PdAgKBr4 (Pmmm) was studied in PBE, where its orientationally averaged effective hole mass (harmonic average) equals 1.485 m0.
AlYN2 (P4/mmm) was studied in PBEsol, where its orientationally averaged effective hole mass (harmonic average) equals 0.180 m0.
Within PBE, Tl6NbAsSe8 (P-43m) (-3% biaxial strain in the (001) plane) is found to have an orientationally averaged effective hole mass (harmonic average) of 0.828 m0, an energy relative to the unstrained structure of 7.529 meV per atom and an average of the two in-plane principal stresses (tension taken as positive) of -1.251 GPa.
Within PBEsol, fluorite CdF2 (-3% uniaxial strain along [110]) (remark: doubtful) is found to have an orientationally averaged effective hole mass (harmonic average) of 2.808 m0.
Within PBE, Y2HfSiO7 (Cm) (-0.5% uniaxial strain along [001]) (remark: doubtful) is found to have an orientationally averaged effective hole mass (harmonic average) of 1.693 m0.
Within PBEsol, InGa5N6 (Cm) (+1% biaxial strain in the (001) plane) is found to have an orientationally averaged effective hole mass (harmonic average) of 0.379 m0, an energy relative to the unstrained structure of 2.231 meV per atom and an average of the two in-plane principal stresses (tension taken as positive) of 3.054 GPa.
ordered W0.25Mo0.75S2 (P-6m2) was studied in optB88-vdW, where its orientationally averaged effective hole mass (harmonic average) equals 0.724 m0.
ordered InSe0.25S0.75 (P-3m1) was studied in GLLB-SC, where its orientationally averaged effective hole mass (harmonic average) equals 0.349 m0.
Within PBE, Y3LaO6 (P3m1) is found to have an orientationally averaged effective hole mass (harmonic average) of 1.108 m0.
Ta2O5 (Cmmm) (+1% biaxial strain in the (100) plane) was studied in GLLB-SC (remark: doubtful), where its orientationally averaged effective hole mass (harmonic average) equals 2.889 m0.
ZnSn2MgO4 (P4mm) was studied in PBE+D3(BJ), where its orientationally averaged effective hole mass (harmonic average) equals 0.685 m0.
TiHfPb2O6 (Pmm2) was studied in PBEsol (remark: doubtful), where its orientationally averaged effective hole mass (harmonic average) equals 0.457 m0.
AuHO (Aem2) was studied in optB86b-vdW (remark: doubtful: the gap is so narrow that the bands may be inverted), where its orientationally averaged effective hole mass (harmonic average) equals 0.450 m0.
Pb3Zn3SSe5 (P3m1) was studied in RPBE, where its orientationally averaged effective hole mass (harmonic average) equals 1.489 m0.
ordered Si0.5Ge0.5 (P2_1/m) (+2% biaxial strain in the (001) plane) was studied in PBEsol (remark: doubtful: the gap is so narrow that the bands may be inverted), where its orientationally averaged effective hole mass (harmonic average) equals 0.132 m0.
Al2Sn2InScO8 (Pm) (at 3 GPa) was studied in PBE (remark: doubtful), where its orientationally averaged effective hole mass (harmonic average) equals 1.300 m0.